DFT results

* PbO (P4/nmm, #129), Re replacing Pb, substitution level 1/16: HSE06 hybrid DFT total spin magnetic moment of the cell 3 μ_B, largest single-site spin moment (m$_{max}$) 1.352 μ_B
* TiTaNb2Co8 (P-4m2), W substituting for Nb, 1 in 4: DFT (PBEsol) (remark: doubtful) total spin magnetic moment of the cell 4.128 μ_B
* In$_2$SnMoO$_8$ (Cmmm, #65), neutral vacant In site, periodic cell with 24 atoms: DFT (PBEsol) total spin magnetic moment of the cell 3 μ_B, largest single-site spin moment (m$_{max}$) 0.447 μ_B
* Fe2Ge3 (P-4c2), neutral Ge vacancy (5-fold site), 40-atom cell: r2SCAN meta-GGA (remark: doubtful) total spin magnetic moment of the cell 4 μ_B, largest single-site spin moment (m$_{max}$) 2.030 μ_B
* PtAuCuIn (I$\bar{4}$m2, #119), Fe replacing Pt, substitution level 1/8: DFT-LDA (remark: doubtful) total spin magnetic moment of the cell 2.329 μ_B
* TlI-type TlBr, neutral vacant Br site, periodic cell with 24 atoms: vdW-DF-cx (remark: doubtful: the moment doesn't fit the electron count, so bands are partly filled on this k-mesh) total spin magnetic moment of the cell 0.778 μ_B, largest single-site spin moment (m$_{max}$) 0.244 μ_B
* Cu2ZnGeTe4 (I-42m), Nb substituting for Cu, 1 in 8: r2SCAN meta-GGA (remark: doubtful: the moment doesn't fit the electron count, so bands are partly filled on this k-mesh) total spin magnetic moment of the cell 0.800 μ_B, largest single-site spin moment (m$_{max}$) 0.869 μ_B
* CdZn$_2$Te$_3$ (Cmc2$_1$, #36), Bi replacing Te (next to 1 Cd and 3 Zn), substitution level 1/18: HSE06 hybrid DFT (remark: doubtful) total spin magnetic moment of the cell 1 μ_B
* Cu$_2$ZnBr$_4$ (P$\bar{4}$2m, #111), Pb replacing Cu, substitution level 1/8: DFT (PBEsol) total spin magnetic moment of the cell 0.924 μ_B, largest single-site spin moment (m$_{max}$) 0.171 μ_B
* VN (I4$_1$md, #109), Ni replacing vanadium, substitution level 1/18: DFT-LDA (remark: doubtful: the moment doesn't fit the electron count, so bands are partly filled on this k-mesh) total spin magnetic moment of the cell 0.586 μ_B, largest single-site spin moment (m$_{max}$) 0.086 μ_B
* kesterite Cu$_2$ZnSnS$_4$, Rh replacing Sn, substitution level 1/4: HSE06 hybrid DFT (remark: doubtful) total spin magnetic moment of the cell 1 μ_B, largest single-site spin moment (m$_{max}$) 0.754 μ_B
* Rb3KZn2Ge2 (Pm, no. 6), neutral vacant germanium site (Vac(Ge)) (site 2 of 2), 32-atom supercell: DD-r²SCANH total spin magnetic moment of the cell 0.000 μ_B, largest single-site spin moment (m$_{max}$) 0.000 μ_B
* Cd$_4$Zn$_3$SeTe$_6$ (R3m, #160), Bi replacing Te (site 3 of 6), substitution level 1/18: HSE06 hybrid DFT (remark: doubtful: a missing or small moment may come from starting with too little spin, or none) total spin magnetic moment of the cell 0.000 μ_B, largest single-site spin moment (m$_{max}$) 0.000 μ_B
* perovskite KNiF$_3$, neutral vacant Ni site, periodic cell with 40 atoms: WC total spin magnetic moment of the cell 0.056 μ_B, largest single-site spin moment (m$_{max}$) 1.582 μ_B
* BeZnS$_2$ (I$\bar{4}$2d, #122), Ga replacing Zn, substitution level 1/8: HSE06 hybrid DFT (remark: doubtful) total spin magnetic moment of the cell 0.500 μ_B, largest single-site spin moment (m$_{max}$) 0.167 μ_B
* Mg$_3$Cd$_3$S$_2$Se$_4$ (Cm, #8), Sb replacing Se (site 2 of 4), substitution level 1/12: OFR2 total spin magnetic moment of the cell 1 μ_B, largest single-site spin moment (m$_{max}$) 0.239 μ_B